Simulation summary

Formula	Space group	Theory	Mean hole mass in HSE06 [mₑ]
thallium(I) oxide (Tl2O)	R-3m	HSE06 with spin-orbit coupling where it matters, averaged at 300 K	0.28
ordered Na0.5Li0.5Ca2SbO	P2/m	HSE06 with spin-orbit coupling where it matters, averaged at 300 K, over all directions	0.34
Zn4In2As3I5	Amm2	HSE06 with spin-orbit coupling where it matters, averaged at 300 K	0.61
MoAs2Te2	P3m1	HSE06 with spin-orbit coupling where it matters, averaged at 300 K, over all directions	1.56